Computed values

We ran SCAN on lead mercury vanadium phosphide (Pb3HgVP4) (space group No. 215) (pressure: 8 GPa) (remark: doubtful) and found that its near-Fermi-level density of states (DOS, window half-width ≈ 0.2 eV) is 0.453 states/eV per atom.
When CaFeO6PbSr (space group No. 216) is calculated with PBEsol (remark: doubtful), the near-Fermi-level density of states (DOS, window half-width ≈ 0.2 eV) is 0.215 states/eV per atom and the spin polarization around the Fermi energy is -59.30 %.
When NaAs (space group P4/mmm) is calculated with PBEsol, the near-Fermi-level density of states (DOS, window half-width ≈ 0.2 eV) is 0.293 states/eV per atom and the mean magnitude of the group velocity on the Fermi surface is 11.10 10⁵ m/s.
When CuAuGe2 (space group Pmn21) is calculated with RPBE, the near-Fermi-level density of states (DOS, window half-width ≈ 0.2 eV) is 0.318 states/eV per atom.
We ran PBEsol on titanium tantalum carbide (TiTaC) (space group No. 156) and found that its near-Fermi-level density of states (DOS, window half-width ≈ 0.2 eV) is 1.002 states/eV per atom and its mean magnitude of the group velocity on the Fermi surface is 2.596 10⁵ m/s.
We ran PBEsol on intermetallic AgIn3 (space group No. 123) (remark: doubtful) and found that its near-Fermi-level density of states (DOS, window half-width ≈ 0.2 eV) is 0.375 states/eV per atom.
When tantalum niobium carbide (TaNbC2) (space group No. 187) is calculated with RPBE, the near-Fermi-level density of states (DOS, window half-width ≈ 0.2 eV) is 0.857 states/eV per atom and the mean magnitude of the group velocity on the Fermi surface is 3.370 10⁵ m/s.
We ran RPBE on niobium molybdenum nitride (NbMoN2) (space group No. 194) (ε_biax = +3% in the (0001) plane) and found that its near-Fermi-level density of states (DOS, window half-width ≈ 0.2 eV) is 0.378 states/eV per atom.